Calculated properties

| Formula | System | Theory | Remark | Intrinsic-atomic-orbital (IAO) charge of O (ground state) [e] |
|---|---|---|---|---|
| SiO<sub>2</sub> film on (11-20)-oriented 4H-SiC | O atom (bonded to 2 Si at 1.61 Å with an angle of 144°; 4.6 Å from the defect's centre; 4.7 Å into the amorphous SiO2 from the interface) at an O vacancy (charge 0; 4.0 Å into the amorphous SiO2 from the interface) in a stack | hybrid DFT (HSE06) | one small model of the interface | -0.93 |
| Al<sub>2</sub>O<sub>3</sub> on the In-terminated InP(001) surface | O atom (bonded to 3 Al at 1.75 to 1.92 Å; 2.4 Å into the amorphous Al2O3 from the interface) in a stack | hybrid DFT (HSE06) | one small model of the interface | -0.89 |
| nitrided SiO2 on Si(001) | O atom (bonded to 2 Si at 1.63 to 1.65 Å with an angle of 122°; 5.6 Å into the amorphous SiO2 from the interface) in a stack | hybrid DFT (HSE06) | one small model of the interface | -0.92 |
| amorphous HfO<sub>2</sub> film on amorphous In<sub>3</sub>GaZn<sub>2</sub>O<sub>8</sub> | O atom (bonded to 1 Zn at 2.05 Å and 3 In at 2.05 to 2.13 Å; 3.8 Å into the amorphous In3GaZn2O8 from the interface) in a stack | hybrid DFT (HSE06) | one small model of the interface | -0.95 |
| monoclinic HfO<sub>2</sub>(001) film on an amorphous SiO<sub>2</sub> substrate | O atom (bonded to 2 Hf at 1.92 to 1.94 Å with an angle of 154°; 0.6 Å into the monoclinic HfO2 from the interface) in a stack | hybrid DFT (HSE06) | one small model of the interface | -0.69 |
| amorphous SiO<sub>2</sub> film on a β-Ga<sub>2</sub>O<sub>3</sub>(010) substrate | O atom (bonded to 1 Si at 1.59 Å and 1 Ga at 1.82 Å with an angle of 157°; 1.0 Å into the β-Ga2O3 from the interface) in a stack | hybrid DFT (HSE06) | one small model of the interface | -0.89 |
| amorphous Al<sub>2</sub>O<sub>3</sub> film on amorphous InGaZnO<sub>4</sub> | O atom (bonded to 1 N at 1.25 Å, 1 Al at 2.00 Å and 1 In at 2.36 Å; bonded to the added N; 1.7 Å into the amorphous Al2O3 from the interface) at an O vacancy with added N (charge +3; spin moment 2 μB; 2.2 Å into the amorphous Al2O3 from the interface) in a stack | hybrid DFT (HSE06) | one small model of the interface; includes a wider rearrangement of the stack; atoms move off their sites | -0.26 |
| amorphous HfO2 on amorphous InGa3Zn2O8 | O atom (bonded to 3 Hf at 2.01 to 2.16 Å; 5.9 Å into the amorphous HfO2 from the interface) in a stack | hybrid DFT (HSE06) | one small model of the interface | -0.76 |
| nitrided SiO2 on Si0.75Ge0.25(110) strained to Si | O atom (bonded to 2 Si at 1.62 to 1.66 Å with an angle of 135°; 0.2 Å into the amorphous SiO2 from the interface) in a stack | hybrid DFT (HSE06) | one small model of the interface | -0.91 |
| HfO<sub>2</sub>/SiO<sub>2</sub> (IL)/Si(001) | O atom (bonded to 2 Si at 1.65 to 1.66 Å with an angle of 138°; 2.3 Å from the defect's centre; 0.1 Å into the Si from the Si/SiO2 interface at the channel's upper face) at a Si dangling bond (backed by two Si and one O) with added Cl (charge 0; 0.2 Å into the Si from the Si/SiO2 interface at the channel's upper face) in a stack | hybrid DFT (HSE06) | one small model of the interface | -0.89 |
| bilayer model 2 of a-SiO<sub>2</sub> on top of a-InGaZnO<sub>4</sub> | O atom (bonded to 1 Si at 1.60 Å and 1 Zn at 1.91 Å with an angle of 124°; 3.2 Å from the defect's centre; 0.1 Å into the amorphous SiO2 from the interface) at an O vacancy with added 2 F (charge 0; 1.5 Å into the amorphous InGaZnO4 from the interface) in a stack | hybrid DFT (HSE06) | one small model of the interface; includes a wider rearrangement of the stack | -1.08 |
| amorphous ZrO<sub>2</sub> film on amorphous Al<sub>2</sub>O<sub>3</sub> | O atom (bonded to 1 Al at 1.88 Å and 2 Zr at 2.05 to 2.14 Å; 2.8 Å from the defect's centre; 1.7 Å into the amorphous ZrO2 from the interface) at an O vacancy (charge +2; 3.1 Å into the amorphous ZrO2 from the interface) in a stack | hybrid DFT (HSE06) | one small model of the interface; includes a wider rearrangement of the stack | -0.84 |
| amorphous Al<sub>2</sub>O<sub>3</sub> film on amorphous In<sub>3</sub>GaZn<sub>2</sub>O<sub>8</sub> | O atom (bonded to 2 Al at 1.73 to 1.74 Å with an angle of 138°; 4.9 Å from the defect's centre; 1.8 Å into the amorphous Al2O3 from the interface) at an O vacancy (charge +2; 2.8 Å into the amorphous In3GaZn2O8 from the interface) in a stack | hybrid DFT (HSE06) | one small model of the interface; includes a wider rearrangement of the stack; atoms move off their sites | -0.97 |
| orthorhombic Hf0.5Zr0.5O2(100) on amorphous SiO2 | O atom (bonded to 2 Hf at 2.10 to 2.31 Å and 2 Zr at 2.13 to 2.25 Å; 2.8 Å into the orthorhombic Hf0.5Zr0.5O2 from the interface) in a stack | hybrid DFT (HSE06) | one small model of the interface; the alloy is an ordered stand-in | -0.81 |
| SiO2 on Si0.5Ge0.5(001) strained to Si | O atom (bonded to 2 Si at 1.63 to 1.66 Å with an angle of 130°; 3.4 Å from the defect's centre; 0.8 Å into the amorphous SiO2 from the interface) at a Si dangling bond (backed by two Si and one Ge) (charge 0; spin moment 1 μB; 0.8 Å into the Si0.5Ge0.5 from the interface) in a stack | hybrid DFT (HSE06) | one small model of the interface; the alloy is an ordered stand-in | -0.89 |
| amorphous La<sub>2</sub>O<sub>3</sub> film on amorphous SiO<sub>2</sub> | O atom (bonded to 2 Si at 1.67 Å and 1 La at 2.76 Å; 2.5 Å into the amorphous SiO2 from the interface) in a stack | hybrid DFT (HSE06) | one small model of the interface | -0.89 |
| Al<sub>2</sub>O<sub>3</sub>-covered, cation-terminated In<sub>0.5</sub>Ga<sub>0.5</sub>As(001) | O atom (bonded to 1 Al at 1.75 Å and 1 Ga at 1.86 Å with an angle of 111°; 0.1 Å into the amorphous Al2O3 from the interface) in a stack | hybrid DFT (HSE06) | one small model of the interface; the alloy is an ordered stand-in | -0.88 |
| monoclinic ZrO<sub>2</sub>(001) film on an amorphous SiO<sub>2</sub> substrate | O atom (bonded to 2 Si at 1.64 Å with an angle of 143°; 5.1 Å into the amorphous SiO2 from the interface) in a stack | hybrid DFT (HSE06) | one small model of the interface | -0.91 |
| Al<sub>2</sub>O<sub>3</sub> on (001) silicon | O atom (bonded to 1 Si at 1.68 Å and 2 Al at 1.91 to 1.99 Å; 1.8 Å from the defect's centre; 1.2 Å into the amorphous Al2O3 from the interface) at an O vacancy (charge 0; 0.2 Å into the amorphous Al2O3 from the interface) in a stack | hybrid DFT (HSE06) | one small model of the interface; includes a wider rearrangement of the stack | -0.85 |
| amorphous HfO<sub>2</sub> film on amorphous Al<sub>2</sub>O<sub>3</sub> | O atom (bonded to 1 Al at 1.75 Å and 2 Hf at 2.01 to 2.56 Å; 3.1 Å from the defect's centre; 1.3 Å into the amorphous Al2O3 from the interface) at an O vacancy (charge 0; 0.5 Å into the amorphous Al2O3 from the interface) in a stack | hybrid DFT (HSE06) | one small model of the interface | -0.81 |
| a-Al<sub>2</sub>O<sub>3</sub> on monolayer WSe<sub>2</sub> | O atom (bonded to 4 Al at 1.83 to 2.06 Å; 3.1 Å into the amorphous Al2O3 from the interface) in a stack | HSE06 on HSE06+D3(BJ) geometries | one small model of the interface | -0.88 |
| Si<sub>4</sub>O<sub>5</sub>N<sub>2</sub> on (001) silicon | added O atom (bonded to 1 H at 0.97 Å and 1 Si at 1.63 Å with an angle of 120°; 0.3 Å into the amorphous Si4O5N2 from the interface) at a Si dangling bond (backed by three Si, a model of the Pb1 centre) with added OH (charge 0; 0.1 Å into the amorphous Si4O5N2 from the interface) in a stack | hybrid DFT (HSE06) | one small model of the interface | -0.82 |
| Al<sub>2</sub>O<sub>3</sub> film on (0001)-oriented 4H-SiC | O atom (bonded to 1 C at 1.46 Å and 2 Al at 1.88 to 1.90 Å; 0.4 Å into the amorphous Al2O3 from the interface at the C face (000-1) of 4H-SiC) in a stack | hybrid DFT (HSE06) | one small model of the interface | -0.62 |
| amorphous HfO<sub>2</sub> film on amorphous InGaZnO<sub>4</sub> | O atom (bonded to 1 Zn at 1.96 Å and 2 Hf at 1.98 to 2.36 Å; 2.1 Å into the amorphous HfO2 from the interface) in a stack | hybrid DFT (HSE06) | one small model of the interface | -0.94 |